Formula; Space group; System; Method; Surface energy γ [J/m^2]
trigonal Ti₇Si₃N₉; P3m1; (0001) face; r2SCAN meta-GGA; 0.04
triclinic Pt₆IrRu₇Sc₁₃Si; P1; (001) face; r2SCAN meta-GGA; 1.96
orthorhombic YSi₃; Cmcm; (150) face; r²SCAN+rVV10; 1.07
tetragonal AlPdTe₂; I-42d; (101) face; r²SCAN+rVV10; 0.22